| formula | symmetry | case | theory | remark | electron affinity [eV] | experiment |
|---|---|---|---|---|---|---|
| SrLaAsS(11-20) slab | R3m, no. 160 | film 8.6 angstroms in thickness | N12-SX | - | 2.27 | - |
| low cristobalite (silica) | - | (001) facet, film 8.8 angstroms in thickness | DFT-HSE06 | - | 3.84 | SiO2 (amorphous): electron affinity 0.9 eV (298 K) |
| InGa₂P₃ (indium gallium phosphide) | C2/m, no. 12 | (100) facet, film 11.9 angstroms in thickness | DFT-HSE06 | - | 3.93 | - |
| KBaHgSb | F-43m | (110) surface, 5.8 Å film | r2SCAN+rVV10 | - | 2.04 | - |
| AgTl₂CrCl₆ (silver thallium chromium chloride) | C2/m, no. 12 | (010) facet, film 10.3 angstroms in thickness | DFT-r2SCAN | - | 4.92 | - |
| Al₂BP₂As(11-20) slab | P3m1, no. 156 | film 9.2 angstroms in thickness | DFT-r2SCAN | - | 4.51 | - |
| ordered Cs₀.₅K₀.₅CdP(11-20) slab | P-3m1, no. 164 | film 4.4 angstroms in thickness | DFT-HSE06 | - | 1.04 | - |
| indium monotelluride (InTe) | - | neutral tellurium monovacancy (VTe) in a sheet, supercell size: 36 atoms | DFT (LDA) | - | 4.85 | - |
| ilmenite-type SnTiO₃ | R-3, no. 148 | two-dimensional (2D) nanosheet, 1L | MS2 | - | 3.22 | - |
| ordered Mg₀.₄Cd₀.₆S₀.₆Te₀.₄(11-20) slab | R3m, no. 160 | film 6.4 angstroms in thickness | sX-LDA | - | 3.90 | - |
| AuGaSe2 | Pna21 | (010) surface, 8.5 Å film | TASK | - | 3.28 | - |
| ZrTeS₄ | C2/m, no. 12 | two-dimensional (2D) nanosheet, 1L | r2SCAN+D3(BJ) | - | 4.75 | - |
| Ba2SrS3 | P-3m1 | (10-10) surface, 15.2 Å film | HSEsol | - | 2.07 | - |
| ZnVO3 | P-1 | (001) surface, 19.9 Å film | r2SCAN+rVV10 | - | 4.32 | - |
| CdAt₂ | P-3m1, no. 164 | two-dimensional (2D) nanosheet, 2L | DFT-PBEsol | - | 4.13 | - |
| SnZnS₂ (tin zinc sulfide) | Cm, no. 8 | two-dimensional (2D) nanosheet, 2L | rVV10 | doubtful | 4.46 | - |
| ordered Ga₀.₄Al₀.₆As₀.₆Sb₀.₄(010) slab | Imm2, no. 44 | film 8.3 angstroms in thickness | HLE17 | - | 4.61 | - |
| ordered In₀.₅Ga₀.₅As₀.₂₅Sb₀.₇₅(11-20) slab | P3m1, no. 156 | film 4.4 angstroms in thickness | r2SCAN+D3(BJ) | - | 3.69 | - |
| LaAuO₃ (lanthanum gold oxide) | P2₁/m, no. 11 | (100) facet, film 3.8 angstroms in thickness | DFT-PBEsol | - | 2.46 | - |
| HfSnS4 | - | P substituting for S (next to 1 Hf and 2 Sn) in a sheet, 12.5% P | DFT-r2SCAN | doubtful | 5.86 | - |
| HfSTe | - | sheet | HISS | doubtful | 4.95 | - |
| Sr₂YSbO₆(11-20) slab | R-3, no. 148 | film 5.9 angstroms in thickness | DFT-HSE06 | - | 2.28 | - |
| ordered Hf₀.₄Zr₀.₂Ti₀.₄S₂ | C2/m, no. 12 | two-dimensional (2D) nanosheet, 2L | rev-vdW-DF2 | - | 5.83 | - |
| CaPS3 | - | Se substituting for P in a sheet, 1 in 6 | DFT-r2SCAN | doubtful: the cell's symmetry or starting geometry may have kept it from a lower structure | 5.63 | - |